{"formula": "zincblende BP", "case": "molybdenum substituting for boron, q = +1, 2 unpaired spins", "xc": "DFT (PBEsol)", "remark": "from a small supercell, whose images affect the defect strongly", "Mo-P bond length (4 nearest P atoms) [Å]": 2.25, "force constant k of the Mo–P stretch (4 nearest P atoms) [eV/Å²]": 16.7}
{"formula": "zincblende GaP", "case": "molybdenum substituting for gallium, q = +1, 2 unpaired spins", "xc": "DFT (PBEsol)", "remark": "from a small supercell, whose images affect the defect strongly", "Mo-P bond length (4 nearest P atoms) [Å]": 2.34, "force constant k of the Mo–P stretch (4 nearest P atoms) [eV/Å²]": 9.9}